Computed values

| compound | case | theory | remark | axial ¹⁸¹Ta hyperfine coupling b (A∥ = a + 2b) [MHz] |
|---|---|---|---|---|
| monoclinic HfO2 | Ta_Hf–Y_Hf, charge -1, spin 1/2, about C1 symmetry, nucleus: Ta with 7 O at 2.00 to 2.24 Å, part of the defect and with the most spin | PBEsol on HSE06 geometries | transition-metal guests' couplings missed their lab check; the orbital term is left out, and may be large; the isotropic part lacks core polarization | -61.4 |